Simulation summary

Cd4ZnS5 in R3m by DFT (r2SCAN) → cell volume per atom 24.2 Å³/atom
hexagonal Hf6SnBi2 in P-62m by r²SCAN+SOC → cell volume per atom 22.7 Å³/atom
orthorhombic AuZn3 in Pmm2, same cell size and shape as AuAg3 by DFT (PBEsol) → DOS near E_F (about ±0.2 eV) 0.269 states/eV per atom
orthorhombic sodium borofluoride by HSE06@PBE → calculated band gap 10.35 eV